First-principles data

[DFT (r2SCAN)] amorphous InGaZnO4 of low density (5.53 g/cm³), In atom (neighbours O at 2.06, 2.13, 2.17, 2.23, 2.24 and 2.34 Å; nearest metal Ga at 2.84 Å; 5.05 Å from the defect) at an O vacancy holding one H (charge 0; as H on metal; the missing O was bonded to 1 In, 1 Ga and 1 Zn; nearest metals Zn at 1.8 Å, In at 2.4 Å, Ga at 2.8 Å, In at 3.2 Å and Zn at 3.4 Å) (remark: a learned potential made the glass; it may ionize in a larger cell; this form is never the stable one in HSE06): s contribution to the local spin moment in the PAW sphere = 0.003 electrons, p-electron spin moment of the atom within its PAW sphere = 0.000 electrons, d-projected spin population within the atomic PAW sphere = 0.000 electrons
[DFT (r2SCAN)] amorphous 1:2:1 indium-gallium-zinc oxide, In atom (neighbours O at 2.09, 2.11, 2.16, 2.18 and 2.27 Å; nearest metal Ga at 2.97 Å; 3.97 Å from the defect) at an O vacancy holding one H (charge 0; as H on metal; the missing O was bonded to 1 In, 1 Ga and 1 Zn; nearest metals In at 2.0 Å, Zn at 2.1 Å, Ga at 2.5 Å, Ga at 3.2 Å and Zn at 3.5 Å) (remark: a learned potential made the glass; this form is never the stable one in HSE06): s contribution to the local spin moment in the PAW sphere = -0.002 electrons, p-electron spin moment of the atom within its PAW sphere = -0.002 electrons, d-projected spin population within the atomic PAW sphere = 0.000 electrons
[HSE06 on r2SCAN geometries] amorphous 1:3:2 indium-gallium-zinc oxide, Ga atom (neighbours O at 1.83, 1.84 and 1.89 Å; nearest metal Ga at 2.92 Å; 1.68 Å from the defect) with the most spin in its sphere at an O vacancy (charge +1; the missing O was bonded to 2 Ga and 1 Zn; nearest metals Ga at 1.7 Å, Ga at 1.7 Å, Zn at 2.6 Å, Ga at 3.3 Å and Zn at 3.5 Å) (remark: a learned potential made the glass; this form is never the stable one in HSE06): s contribution to the local spin moment in the PAW sphere = 0.109 electrons, p-electron spin moment of the atom within its PAW sphere = 0.122 electrons, d-projected spin population within the atomic PAW sphere = 0.007 electrons
[HSE06 on r2SCAN geometries] amorphous 1:1:2 indium-gallium-zinc oxide, O atom (neighbours Ga at 1.91 Å (which has 4 O), Zn at 1.93 Å (3 O), Zn at 2.01 Å (4 O); 3.32 Å from the defect) at an O vacancy (charge +1; the missing O was bonded to 1 In, 1 Ga and 2 Zn; nearest metals Zn at 1.7 Å, Zn at 2.0 Å, In at 2.3 Å, Ga at 2.9 Å and Ga at 3.7 Å) (remark: a learned potential made the glass; this form is never the stable one in HSE06): s contribution to the local spin moment in the PAW sphere = 0.004 electrons, p-electron spin moment of the atom within its PAW sphere = 0.039 electrons
[HSE06 on r2SCAN geometries] amorphous 1:3:6 indium-gallium-zinc oxide, O atom (neighbours Ga at 1.85 Å (which has 4 O), Ga at 1.85 Å (3 O), In at 2.19 Å (4 O); 2.29 Å from the defect) at an O vacancy holding one H (charge 0; as H on metal; the missing O was bonded to 2 In, 1 Ga and 1 Zn; nearest metals In at 1.9 Å, Zn at 2.0 Å, Ga at 2.6 Å, In at 2.6 Å and Zn at 3.0 Å) (remark: a learned potential made the glass; this form is never the stable one in HSE06): s contribution to the local spin moment in the PAW sphere = 0.005 electrons, p-electron spin moment of the atom within its PAW sphere = 0.043 electrons
[HSE06 on r2SCAN geometries] amorphous Ga-Zn mixed oxide with a molar Ga-to-Zn ratio of 1:2, Zn atom (neighbours O at 1.91, 1.91, 1.99 and 2.13 Å; H at 1.87 Å; nearest metal Zn at 2.98 Å; 1.87 Å from the defect) at interstitial H (charge 0; as H on metal; nearest metals Zn at 1.7 Å, Zn at 1.8 Å, Zn at 1.9 Å, Zn at 2.8 Å and Zn at 3.5 Å) (remark: a learned potential made the glass; the structure isn't a minimum in HSE06; this form is never the stable one in HSE06): s contribution to the local spin moment in the PAW sphere = -0.005 electrons, p-electron spin moment of the atom within its PAW sphere = -0.006 electrons, d-projected spin population within the atomic PAW sphere = 0.040 electrons
[DFT (r2SCAN)] amorphous Ga-Zn mixed oxide with a molar Ga-to-Zn ratio of 5:1, Zn atom (neighbours O at 1.89, 1.90 and 1.92 Å; H at 1.64 and 1.96 Å; nearest metal Zn at 2.90 Å; 1.64 Å from the defect) at an O vacancy holding two H (charge +1; as two H on metals; the missing O was bonded to 2 Ga and 2 Zn; nearest metals Ga at 2.0 Å, Zn at 2.0 Å, Zn at 2.3 Å, Ga at 2.4 Å and Ga at 3.3 Å) (remark: a learned potential made the glass; this form is never the stable one in HSE06): s contribution to the local spin moment in the PAW sphere = -0.017 electrons, p-electron spin moment of the atom within its PAW sphere = 0.003 electrons, d-projected spin population within the atomic PAW sphere = 0.117 electrons
[LAK on r2SCAN geometries] amorphous 2:1:1 indium-gallium-zinc oxide, In atom (neighbours O at 2.11, 2.13, 2.14, 2.21 and 2.27 Å; nearest metal Ga at 3.29 Å; 4.88 Å from the defect) at an O vacancy (charge +1; the missing O was bonded to 4 In; nearest metals In at 1.9 Å, In at 2.3 Å, In at 2.5 Å, In at 2.7 Å and In at 3.6 Å) (remark: a learned potential made the glass; this form is never the stable one in HSE06): s contribution to the local spin moment in the PAW sphere = 0.002 electrons, p-electron spin moment of the atom within its PAW sphere = 0.001 electrons, d-projected spin population within the atomic PAW sphere = 0.001 electrons
[HSE06 on r2SCAN geometries] amorphous In-Ga-Zn oxide (In:Ga:Zn = 1:4:1), O atom (neighbours Ga at 1.89 Å (which has 4 O), Ga at 1.98 Å (4 O), In at 2.15 Å (5 O), In at 2.39 Å (6 O); 2.85 Å from the defect) at an O vacancy (charge +1; the missing O was bonded to 1 In, 2 Ga and 1 Zn; nearest metals Ga at 1.8 Å, In at 2.3 Å, Zn at 2.7 Å, Ga at 2.8 Å and Zn at 3.2 Å) (remark: a learned potential made the glass; this form is never the stable one in HSE06): s contribution to the local spin moment in the PAW sphere = 0.011 electrons, p-electron spin moment of the atom within its PAW sphere = 0.065 electrons
[DFT (r2SCAN)] amorphous Ga-Zn mixed oxide with a molar Ga-to-Zn ratio of 1:1, Ga atom (neighbours O at 1.77, 1.88, 1.90 and 1.92 Å; nearest metal Ga at 2.79 Å; 2.38 Å from the defect) at an O vacancy holding two H (charge +1; as two H on metals; the missing O was bonded to 2 Ga and 1 Zn; nearest metals Ga at 2.0 Å, Zn at 2.0 Å, Ga at 2.4 Å, Zn at 3.1 Å and Ga at 3.2 Å) (remark: a learned potential made the glass; the structure isn't a minimum in HSE06; this form is never the stable one in HSE06): s contribution to the local spin moment in the PAW sphere = -0.001 electrons, p-electron spin moment of the atom within its PAW sphere = 0.000 electrons, d-projected spin population within the atomic PAW sphere = 0.002 electrons
[DFT (r2SCAN)] amorphous In-Ga mixed oxide with a molar In-to-Ga ratio of 2:1, Ga atom (neighbours O at 1.81, 1.86 and 1.87 Å; nearest metal Ga at 3.12 Å; 1.83 Å from the defect) with the most spin in its sphere at an O vacancy (charge +1; the missing O was bonded to 2 In and 1 Ga; nearest metals Ga at 1.8 Å, In at 2.2 Å, In at 2.6 Å, In at 3.2 Å and In at 3.4 Å) (remark: a learned potential made the glass; it may ionize in a larger cell; this form is never the stable one in HSE06): s contribution to the local spin moment in the PAW sphere = 0.069 electrons, p-electron spin moment of the atom within its PAW sphere = 0.082 electrons, d-projected spin population within the atomic PAW sphere = 0.012 electrons
[HSE06 on r2SCAN geometries] am-Ga2O3, Ga atom (neighbours O at 1.82, 1.83, 1.86 and 1.89 Å; nearest metal Ga at 2.96 Å; 2.49 Å from the defect) at interstitial H (charge 0; as H on metal; nearest metals Ga at 1.8 Å, Ga at 2.5 Å, Ga at 2.5 Å, Ga at 2.8 Å and Ga at 3.0 Å) (remark: a learned potential made the glass; this form is never the stable one in HSE06): s contribution to the local spin moment in the PAW sphere = -0.004 electrons, p-electron spin moment of the atom within its PAW sphere = -0.006 electrons, d-projected spin population within the atomic PAW sphere = 0.000 electrons
[HSE06 on r2SCAN geometries] amorphous In-Zn mixed oxide with a molar In-to-Zn ratio of 1:5, Zn atom (neighbours O at 1.88 and 1.89 Å; nearest metal Zn at 2.48 Å; 2.3 Å from the defect) with the most spin in its sphere at an O vacancy (charge +1; the missing O was bonded to 1 In and 3 Zn; nearest metals Zn at 1.7 Å, Zn at 2.3 Å, Zn at 2.4 Å, In at 2.6 Å and Zn at 3.3 Å) (remark: a learned potential made the glass; this form is never the stable one in HSE06): s contribution to the local spin moment in the PAW sphere = 0.079 electrons, p-electron spin moment of the atom within its PAW sphere = 0.061 electrons, d-projected spin population within the atomic PAW sphere = 0.008 electrons
[DFT (r2SCAN)] amorphous In-Ga-Zn oxide (In:Ga:Zn = 2:1:3), O atom (neighbours Ga at 1.97 Å (which has 4 O), Zn at 1.98 Å (3 O), Zn at 1.98 Å (4 O), Zn at 2.06 Å (4 O); 2.48 Å from the defect) at an O vacancy (charge +1; the missing O was bonded to 2 In, 1 Ga and 1 Zn; nearest metals In at 1.9 Å, Zn at 2.2 Å, Ga at 2.3 Å, In at 2.8 Å and Zn at 3.7 Å) (remark: a learned potential made the glass; this form is never the stable one in HSE06): s contribution to the local spin moment in the PAW sphere = 0.005 electrons, p-electron spin moment of the atom within its PAW sphere = 0.043 electrons
[LAK on r2SCAN geometries] amorphous In-Ga oxide (In:Ga = 1:5), In atom (neighbours O at 2.13, 2.14, 2.14, 2.14, 2.21 and 2.33 Å; nearest metal Ga at 3.14 Å; 4.87 Å from the defect) at an O vacancy (charge +1; the missing O was bonded to 1 In and 2 Ga; nearest metals Ga at 1.7 Å, In at 1.9 Å, Ga at 2.3 Å, Ga at 3.2 Å and Ga at 3.4 Å) (remark: a learned potential made the glass; this form is never the stable one in HSE06): s contribution to the local spin moment in the PAW sphere = 0.001 electrons, p-electron spin moment of the atom within its PAW sphere = 0.001 electrons, d-projected spin population within the atomic PAW sphere = 0.001 electrons
[LAK on r2SCAN geometries] amorphous Ga-Zn oxide (Ga:Zn = 1:5), O atom (neighbours Zn at 1.90 Å (which has 4 O), Zn at 1.94 Å (5 O), Zn at 1.97 Å (4 O); 2.48 Å from the defect) at interstitial H (charge 0; as H on metal; nearest metals Zn at 1.7 Å, Zn at 1.8 Å, Zn at 2.4 Å, Zn at 2.7 Å and Zn at 3.4 Å) (remark: a learned potential made the glass; the structure isn't a minimum in HSE06; this form is never the stable one in HSE06): s contribution to the local spin moment in the PAW sphere = 0.004 electrons, p-electron spin moment of the atom within its PAW sphere = 0.150 electrons
[DFT (r2SCAN)] amorphous In-Ga-Zn oxide (In:Ga:Zn = 2:1:2), In atom (neighbours O at 2.09, 2.11, 2.13, 2.16 and 2.19 Å; nearest metal Zn at 3.03 Å; 4.77 Å from the defect) at an O vacancy (charge +1; the missing O was bonded to 2 Ga and 1 Zn; nearest metals Ga at 1.7 Å, Zn at 2.0 Å, Ga at 2.3 Å, Zn at 3.0 Å and In at 3.1 Å) (remark: a learned potential made the glass; it may ionize in a larger cell; this form is never the stable one in HSE06): s contribution to the local spin moment in the PAW sphere = 0.007 electrons, p-electron spin moment of the atom within its PAW sphere = 0.003 electrons, d-projected spin population within the atomic PAW sphere = 0.001 electrons
[DFT (r2SCAN)] amorphous In-Ga mixed oxide with a molar In-to-Ga ratio of 1:2, In atom (neighbours O at 2.09, 2.09, 2.13, 2.16 and 2.21 Å; nearest metal Ga at 3.11 Å; 3.81 Å from the defect) at an O vacancy (charge +1; the missing O was bonded to 4 In; nearest metals In at 2.2 Å, In at 2.3 Å, In at 2.3 Å, Ga at 3.3 Å and Ga at 3.6 Å) (remark: a learned potential made the glass; it may ionize in a larger cell; this form is never the stable one in HSE06): s contribution to the local spin moment in the PAW sphere = 0.004 electrons, p-electron spin moment of the atom within its PAW sphere = 0.000 electrons, d-projected spin population within the atomic PAW sphere = 0.001 electrons
[HSE06 on r2SCAN geometries] amorphous 3:1:1 indium-gallium-zinc oxide, In atom (neighbours O at 2.14, 2.16, 2.19, 2.22, 2.26 and 2.27 Å; nearest metal In at 3.04 Å; 3.77 Å from the defect) at an O vacancy holding one H (charge 0; as H on metal; the missing O was bonded to 3 In; nearest metals In at 2.0 Å, In at 2.1 Å, In at 2.1 Å, Ga at 3.5 Å and In at 3.8 Å) (remark: a learned potential made the glass; it may ionize in a larger cell; this form is never the stable one in HSE06): s contribution to the local spin moment in the PAW sphere = 0.003 electrons, p-electron spin moment of the atom within its PAW sphere = 0.001 electrons, d-projected spin population within the atomic PAW sphere = 0.001 electrons
[HSE06 on r2SCAN geometries] amorphous 3:2:1 indium-gallium-zinc oxide, O atom (neighbours Ga at 1.87 Å (which has 5 O), Ga at 2.00 Å (5 O), In at 2.25 Å (6 O); 2.87 Å from the defect) at an O vacancy holding one H (charge 0; as H on metal; the missing O was bonded to 1 In, 1 Ga and 1 Zn; nearest metals Ga at 1.9 Å, In at 2.0 Å, Zn at 2.3 Å, In at 2.8 Å and Ga at 3.0 Å) (remark: a learned potential made the glass; it may ionize in a larger cell; this form is never the stable one in HSE06): s contribution to the local spin moment in the PAW sphere = 0.005 electrons, p-electron spin moment of the atom within its PAW sphere = 0.032 electrons
[DFT (r2SCAN)] amorphous In-Zn mixed oxide with a molar In-to-Zn ratio of 1:2, O atom (neighbours Zn at 1.97 Å (which has 4 O), Zn at 2.03 Å (5 O), In at 2.18 Å (5 O), In at 2.26 Å (6 O); 2.44 Å from the defect) at interstitial H (charge 0; as H on metal; nearest metals Zn at 1.7 Å, Zn at 1.8 Å, In at 2.3 Å, In at 2.7 Å and Zn at 3.5 Å) (remark: a learned potential made the glass; this form is never the stable one in HSE06): s contribution to the local spin moment in the PAW sphere = 0.003 electrons, p-electron spin moment of the atom within its PAW sphere = 0.069 electrons
[DFT (r2SCAN)] amorphous 1:1:4 indium-gallium-zinc oxide, Zn atom (neighbours O at 1.90, 1.94 and 2.07 Å; nearest metal Zn at 2.76 Å; 1.7 Å from the defect) at an O vacancy (charge +1; the missing O was bonded to 1 In and 3 Zn; nearest metals Zn at 1.7 Å, Zn at 1.7 Å, Zn at 1.9 Å, In at 2.4 Å and Ga at 3.6 Å) (remark: a learned potential made the glass; this form is never the stable one in HSE06): s contribution to the local spin moment in the PAW sphere = 0.013 electrons, p-electron spin moment of the atom within its PAW sphere = 0.027 electrons, d-projected spin population within the atomic PAW sphere = 0.023 electrons
[DFT (r2SCAN)] amorphous 4:1:1 indium-gallium-zinc oxide, O atom (neighbours Ga at 1.85 Å (which has 4 O), Zn at 1.97 Å (4 O), Zn at 2.05 Å (4 O), Zn at 2.24 Å (4 O); H at 1.86 Å; 1.87 Å from the defect) at interstitial H (charge 0; as H on metal; nearest metals Zn at 1.8 Å, Zn at 2.3 Å, Zn at 2.3 Å, Ga at 2.3 Å and Ga at 2.5 Å) (remark: a learned potential made the glass; the structure isn't a minimum in HSE06; this form is never the stable one in HSE06): s contribution to the local spin moment in the PAW sphere = 0.009 electrons, p-electron spin moment of the atom within its PAW sphere = 0.164 electrons
[LAK on r2SCAN geometries] amorphous In-Zn mixed oxide with a molar In-to-Zn ratio of 5:1, In atom (neighbours O at 2.14, 2.19, 2.19, 2.19, 2.25 and 2.27 Å; nearest metal In at 3.21 Å; 4.84 Å from the defect) at an O vacancy (charge +1; the missing O was bonded to 4 In; nearest metals In at 1.9 Å, In at 2.1 Å, In at 2.4 Å, In at 2.9 Å and In at 3.7 Å) (remark: a learned potential made the glass; it may ionize in a larger cell; this form is never the stable one in HSE06): s contribution to the local spin moment in the PAW sphere = 0.003 electrons, p-electron spin moment of the atom within its PAW sphere = 0.001 electrons, d-projected spin population within the atomic PAW sphere = 0.000 electrons